L12 CuAu3
functional: DFT (PBEsol)
frequency of the lowest Γ-point optical mode (negative values denote imaginary frequencies): 87.23 cm-1

CuGaOSe (No. 156)
functional: MACE-MPA-0 (machine-learned potential)
frequency of the lowest Γ-point optical mode (negative values denote imaginary frequencies): -39.77 cm-1

L10 PdZn
functional: MACE-MPA-0 (machine-learned potential)
frequency of the lowest Γ-point optical mode (negative values denote imaginary frequencies): 147.9 cm-1

Hf2CAs (No. 166)
functional: PET-OMAD-S (machine-learned potential)
frequency of the lowest Γ-point optical mode (negative values denote imaginary frequencies): 115.6 cm-1

chalcopyrite AgAlSe2 (I-42d), +3% biaxial strain in the (110) plane, other dimensions held
functional: DFT (PBE)
frequency of the lowest Γ-point optical mode (negative values denote imaginary frequencies): 31.70 cm-1

Sc2InGa2N5 (R-3m)
functional: PET-MAD-S 1.6 (machine-learned potential)
frequency of the lowest Γ-point optical mode (negative values denote imaginary frequencies): 87.35 cm-1

CV2 (No. 164), +2.25% biaxial strain in the (0001) plane
functional: MACE-MPA-0 (machine-learned potential)
frequency of the lowest Γ-point optical mode (negative values denote imaginary frequencies): 188.6 cm-1

V2Ta3C5 (No. 12)
functional: PET-MAD-S 1.6 (machine-learned potential)
frequency of the lowest Γ-point optical mode (negative values denote imaginary frequencies): 104.5 cm-1